a shorted capacitor of wurtzite Al0.67Sc0.33N (0001) between Ir(111) electrodes, 8 cation planes thick, ordered alloy with zigzag chains of the rarer cation, fcc Ir strained to fit the film, abrupt single-domain model / r2SCAN+rVV10 (remark: not checked against measurements) / out-of-plane electric field in the film (negative when opposite to the polarization): 2.5 MV/cm